Calculations on MnNi5In4 (P4/mmm) with PET-OMat-S (machine-learned potential) yield a Voigt–Reuss–Hill shear modulus of 40.60 GPa, a Hill Young's modulus EH of 109.2 GPa, a C11 of 143.0 GPa, a C12 of 106.2 GPa, a C13 of 102.5 GPa and a C33 of 147.1 GPa.
With HSE06 hybrid DFT, we obtain for Li2SiTe3 (Imm2) (remark: doubtful: the cell is unstable against strain in DFT) a Voigt–Reuss–Hill shear modulus of 8.92 GPa, a Hill Young's modulus EH of 23.96 GPa, a Poisson's ratio from the Hill-averaged bulk and shear moduli of 0.343, a longitudinal wave speed cL in a polycrystal of 3.050 km s⁻¹, a polycrystalline transverse sound velocity of 1.491 km s⁻¹ and an elastic Debye temperature θD of 161.7 K.
Calculations on SrPdAl (P-62m) with PET-OMat-S (machine-learned potential) yield a Voigt–Reuss–Hill shear modulus of 18.88 GPa, a Hill Young's modulus EH of 51.01 GPa, a C11 of 68.00 GPa, a C12 of 46.19 GPa, a C13 of 49.91 GPa and a C33 of 95.99 GPa.
Calculations on KInSe (Cmcm) with GGA-PBEsol yield a Voigt–Reuss–Hill shear modulus of 13.46 GPa, a Hill Young's modulus EH of 34.38 GPa, a Poisson's ratio from the Hill-averaged bulk and shear moduli of 0.277, a longitudinal wave speed cL in a polycrystal of 3.230 km s⁻¹, a polycrystalline transverse sound velocity of 1.794 km s⁻¹ and an elastic Debye temperature θD of 189.7 K.
With MACE-MPA-0 (machine-learned potential), we obtain for LuZr8 (P6/mmm) a Voigt–Reuss–Hill shear modulus of 41.36 GPa, a Hill Young's modulus EH of 108.0 GPa, a C11 of 157.3 GPa, a C12 of 69.17 GPa, a C13 of 55.09 GPa and a C33 of 158.7 GPa.
Calculations on Li3ScAs2 (P-3m1) with SevenNet-l3i5 (machine-learned potential) yield a Voigt–Reuss–Hill shear modulus of 32.94 GPa, a Hill Young's modulus EH of 82.77 GPa, a C11 of 110.6 GPa, a C12 of 36.05 GPa, a C13 of 31.51 GPa and a C33 of 92.83 GPa.
With DFT-LDA, we obtain for TlInF6 (R-3) (at the lattice parameters of BiInF6) a Voigt–Reuss–Hill shear modulus of 18.95 GPa, a Hill Young's modulus EH of 50.14 GPa, a C11 of 62.58 GPa, a C12 of 32.45 GPa and a C13 of 40.22 GPa.
With r2SCAN meta-GGA, we obtain for Ga2SbBi (P-4m2) a Voigt–Reuss–Hill shear modulus of 28.07 GPa, a Hill Young's modulus EH of 70.36 GPa, a C11 of 88.82 GPa, a C12 of 19.29 GPa, a C13 of 34.28 GPa and a C33 of 74.72 GPa.